Computed values

1. Ta2WSe2Te4 (P3m1), neutral tantalum-on-tellurium antisite defect (site 3 of 4), 36-atom cell, from the pure elements: r²SCAN+rVV10 formation enthalpy 2.6 eV
2. MgSnC2O6 (R-3): r²SCAN+rVV10 calculated largest energy gap near the Fermi level 4.064 eV, calculated HOMO-LUMO energy gap ΔEHL 4.064 eV
3. Mn5Te4 (manganese telluride) (I4/m): MACE-MPA-0 (machine-learned potential) C44 30.37 GPa, Γ-point frequency of the computational cell's topmost phonon branch 202.1 1/cm, VRH Poisson's ratio 0.210
4. In3As2Sb (110) surface (Cmc21), 8.6 Å film: mTASK calculated minimum direct energy gap 1.839 eV
5. Nb9TeSe5 (Fmm2): rev-vdW-DF2 (remark: doubtful: the average over energy may be far from the value at the Fermi level itself, and can even change the other way) density of states within about 0.4 eV of the Fermi energy 0.543 states/eV per atom
6. CaMgLa2 intermetallic (P4mm), (110) face, 13.0 Å film: vdW-DF-cx (remark: doubtful: it includes the strain energy of another functional's geometry) specific surface energy 0.8 J/m²
7. L12 TiIr3 (Pm-3m): r²SCAN density of states within about 0.4 eV of the Fermi energy 0.693 states/eV per atom
8. Sn3Te2S2 (C2/m): GGA-PBEsol shortest nearest-neighbor distance 2.640 Å
9. anti-CdI2-type Ti2O, gadolinium-on-titanium substitution, 1 in 18: HSE total spin moment per cell 6.94 μ_B, largest local magnetic moment (spin contribution) 6.927 μ_B
10. BaZn2Sb2 (barium zinc antimonide) (P4/nmm), (100) face, 5.0 Å film: HSE (remark: doubtful: it includes the strain energy of another functional's geometry) specific surface energy 0.4 J/m²
11. Hf3ZrNi6 intermetallic (Cm): N12 formation energy from the elements -0.4 eV/atom
12. Ag2ZnSiS4 (110) surface (Pmn21), 10.0 Å film: mBEEF E_vac − E_CBM 3.4 eV
13. Ge2O3 (R-3), sheet, 1 layer: r²SCAN E_vac − E_CBM 1.9 eV
14. RhNi3 intermetallic (P63/mmc), (10-10) face, 8.8 Å film: GGA-PBEsol density of states within about 0.2 eV of the Fermi energy 1.754 states/eV per atom, spin polarisation in the vicinity of the Fermi level -62.00 %, largest local magnetic moment (spin contribution) 0.861 μ_B
15. Cd6S2Se3Te (P31m): r²SCAN average electron effective mass 0.11 m0
16. Hf3Nb3TiC7 (hafnium niobium titanium carbide) (Cm), neutral interstitial carbon, 42-atom cell: r²SCAN displacement d_max of the most displaced host atom 0.435 Å
17. Zn3In2Se6 (zinc indium selenide) (P3m1), neutral copper interstitial defect, 33-atom cell: r²SCAN+D3(BJ) displacement d_max of the most displaced host atom 0.181 Å
18. MgIr2Zn6 intermetallic, (11-20)-cut slab, about 7 Å thick ({10-10} on the underlying hexagonal axes): LDA E_vac − EF 4.4 eV
19. 211 MAX phase Ta2AlC, arsenic-on-aluminum substitution, 1 in 8: MS1 density of states within about 0.4 eV of the Fermi energy 0.366 states/eV per atom
20. NbCo intermetallic (Pnma), (010) face, 7.9 Å film: HSE calculated bandgap energy 0.0 eV
21. inverse Heusler Mn2CoGe (F-43m): PBEsol+DMFT largest screened d-shell local moment in the paramagnetic phase 2.787 μ_B, maximum instantaneous local moment of a d shell 3.109 μ_B
22. KInTe2 (I4/mcm): r²SCAN incompressibility 19 GPa
23. Cd5Hg2ZnS8 (cadmium mercury zinc sulfide) (Cm), neutral zinc-on-mercury antisite defect (site 2 of 2), 48-atom cell, from the pure elements: PET-OMat-S (machine-learned potential) formation enthalpy -1.3 eV
24. CeHg3 intermetallic (P63/mmc): r²SCAN total magnetic moment per atom 0.3 μB/atom